Simulation summary

1. wurtzite aluminum nitride (P6₃mc), point defect Pd_Al, charge +2, spin 1/2, about Cs symmetry, nucleus: Al with 4 N at 1.86 to 1.95 Å, 3.21 Å from the atom with the most spin, mean of 2 alike: r²SCAN on HSE06 geometries (remark: the isotropic part lacks core polarization) isotropic ²⁷Al HFCC 8.94 MHz, ²⁷Al dipolar hyperfine coupling b (A_∥ = a_iso + 2b) 1.21 MHz